{"formula": "HfTiCu(110) slab", "sg": "I4mm, tetragonal", "case": "thickness t = 8.6 Å", "xc": "r²SCAN+D3(BJ)+SOC", "density of states within about 0.2 eV of the Fermi energy [states/eV per atom]": 1.189}
{"formula": "Mg4YPt2", "sg": "P42/mnm", "case": "(001) surface, 6.7 Å film", "xc": "vdW-DF", "remark": "doubtful", "density of states within about 0.2 eV of the Fermi energy [states/eV per atom]": 0.563}
{"formula": "CrAl8", "sg": "I4/mmm", "case": "(001) surface, 3.9 Å film", "xc": "r²SCAN+SOC", "remark": "doubtful", "density of states within about 0.2 eV of the Fermi energy [states/eV per atom]": 0.570}
{"formula": "LaCoSb₂", "sg": "P4/nmm, tetragonal", "xc": "DFT (r2SCAN)", "density of states within about 0.2 eV of the Fermi energy [states/eV per atom]": 0.488, "spin polarization near the Fermi level [%]": -25.65, "highest spin magnetic moment among all atomic sites [Bohr magnetons]": 1.348}
{"formula": "Ir₄Ni(100) slab", "sg": "I4/m, tetragonal", "case": "thickness t = 14.9 Å", "xc": "DFT (r2SCAN)", "density of states within about 0.2 eV of the Fermi energy [states/eV per atom]": 1.242}
{"formula": "CaNi₄Sn₆(001) slab", "sg": "I4̄2m, tetragonal", "case": "thickness t = 14.0 Å", "xc": "r²SCAN+rVV10", "density of states within about 0.2 eV of the Fermi energy [states/eV per atom]": 0.430}
{"formula": "Ti₃WIr₂", "sg": "P4/mmm, tetragonal", "xc": "optPBE-vdW", "density of states within about 0.2 eV of the Fermi energy [states/eV per atom]": 0.668}
{"formula": "Sc₂HfIn", "sg": "P4/mmm, tetragonal", "xc": "mBEEF", "density of states within about 0.2 eV of the Fermi energy [states/eV per atom]": 0.882, "Fermi-surface average of vF [10⁵ m/s]": 3.389}
{"formula": "PdAu₂Zn₆(100) slab", "sg": "C2/m, monoclinic", "case": "thickness t = 8.3 Å", "xc": "HISS", "remark": "doubtful", "density of states within about 0.2 eV of the Fermi energy [states/eV per atom]": 0.283}
{"formula": "Nb5Te4", "sg": "I4/m", "case": "(110) surface, 21.8 Å film", "xc": "r²SCAN+SOC", "density of states within about 0.2 eV of the Fermi energy [states/eV per atom]": 0.551}
{"formula": "Hf₂VS₃Se₃", "sg": "Cm, monoclinic", "xc": "rVV10", "density of states within about 0.2 eV of the Fermi energy [states/eV per atom]": 0.493, "spin polarization near the Fermi level [%]": 84.73, "highest spin magnetic moment among all atomic sites [Bohr magnetons]": 1.160}
{"formula": "Sc₄InGaN₂(112̄0) slab", "sg": "P6̄m2, hexagonal", "case": "thickness t = 4.8 Å", "xc": "r²SCAN+SOC", "density of states within about 0.2 eV of the Fermi energy [states/eV per atom]": 0.709}
{"formula": "ZrBi(101) slab", "sg": "P4/nmm, tetragonal", "case": "thickness t = 13.4 Å", "xc": "hybrid DFT (HSE06)", "density of states within about 0.2 eV of the Fermi energy [states/eV per atom]": 0.500}
{"formula": "MgAu₂Bi(110) slab", "sg": "P4/mmm, tetragonal", "case": "thickness t = 9.7 Å", "xc": "hybrid DFT (HSE06)", "density of states within about 0.2 eV of the Fermi energy [states/eV per atom]": 0.267}
{"formula": "Sn₃P₄", "sg": "R3̄m, rhombohedral", "xc": "r²SCAN+D3(BJ)-ATM", "density of states within about 0.2 eV of the Fermi energy [states/eV per atom]": 0.205}
{"formula": "SrCaAuZn(010) slab", "sg": "Amm2, orthorhombic", "case": "thickness t = 8.6 Å", "xc": "DFT-PBEsol", "density of states within about 0.2 eV of the Fermi energy [states/eV per atom]": 0.666}
{"formula": "Ti₂IrGe₂(100) slab", "sg": "C2/m, monoclinic", "case": "thickness t = 8.7 Å", "xc": "r²SCAN+SOC", "density of states within about 0.2 eV of the Fermi energy [states/eV per atom]": 0.657}
{"formula": "Ru₂IrO₆", "sg": "P3̄m1, trigonal", "xc": "BEEF-vdW", "density of states within about 0.2 eV of the Fermi energy [states/eV per atom]": 0.355}
{"formula": "TiNb₂Ru₃(101̄0) slab", "sg": "P3̄m1, trigonal", "case": "thickness t = 11.4 Å", "xc": "HISS", "density of states within about 0.2 eV of the Fermi energy [states/eV per atom]": 0.504}
{"formula": "Ti₄CrGa₃(100) slab", "sg": "I4/mmm, tetragonal", "case": "thickness t = 10.7 Å", "xc": "DFT-PBEsol", "density of states within about 0.2 eV of the Fermi energy [states/eV per atom]": 0.812}
{"formula": "YMnAu₄", "case": "(110) film, ca. 8 Å thick, outermost gold exchanged for palladium", "xc": "DFT-PBEsol", "density of states within about 0.2 eV of the Fermi energy [states/eV per atom]": 0.493, "spin polarization near the Fermi level [%]": -14.54, "highest spin magnetic moment among all atomic sites [Bohr magnetons]": 4.153}
{"formula": "Ti₂In₃(110) slab", "sg": "P4/m, tetragonal", "case": "thickness t = 9.5 Å", "xc": "DFT-PBEsol", "density of states within about 0.2 eV of the Fermi energy [states/eV per atom]": 0.991}
{"formula": "Y2Pt6Si", "sg": "R-3m", "case": "(0001) surface, 5.8 Å film", "xc": "DFT-PBEsol", "density of states within about 0.2 eV of the Fermi energy [states/eV per atom]": 0.564}
{"formula": "Mg₆RhAg(100) slab", "sg": "I4/mmm, tetragonal", "case": "thickness t = 9.1 Å", "xc": "r²SCAN+SOC", "density of states within about 0.2 eV of the Fermi energy [states/eV per atom]": 0.441}